First-principles data

formula, system, functional, remark, result
reaction HCOOH* → HCO* + OH* on Ir(111) precovered with 3.1 acac per nm², "1.61 nm² cell, acac: acetylacetonate", r2SCAN+rVV10//rev-vdW-DF2, "the same calculation in rev-vdW-DF2 missed its lab check on clean surfaces' barriers; the layer has a lower arrangement that the search missed; counts from the reactant's rearranged layer; the top may be too high, as its layer is in a higher form than the reactant's; the search may have missed a lower arrangement of the layer; any barrier to entering the layer is left out", saddle-point energy with respect to the gaseous reactant -0.19 eV
CH3CH2I(ads) → CH3CHI(ads) + H(ads) on Ru(0001) at an I precoverage of 4.9 nm⁻², periodic surface cell of 1.02 square nanometres, RPBE//rev-vdW-DF2, any barrier to entering the layer is left out, saddle-point energy with respect to the gaseous reactant 1.97 eV
reaction Rh(acac)(cod)* → Rh(cyclo[CH2CH2CHCHCH2CHCHCH])(acac)* + H* on Rh(211) precovered with 7.9 O per nm², "1.78 nm² cell, acac: acetylacetonate, cod: 1,5-cyclooctadiene", rev-vdW-DF2, "this method missed its lab check on clean surfaces' barriers; the barrier may be too high, as the path starts above the reactants' lowest state; the surface itself rearranges; any barrier to entering the layer is left out", saddle-point energy with respect to the gaseous reactant -0.50 eV
the reaction MoO2I2* → MoOI2* + O* on Mo(321) precovered with 5.4 Si per nm², 1.11 nm² cell, rev-vdW-DF2, this method missed its lab check on clean surfaces' barriers, "saddle-point energy with respect to the gaseous reactant -4.15 eV; change in transition-state energy from the clean surface, with both energies relative to the gas 2.72 eV"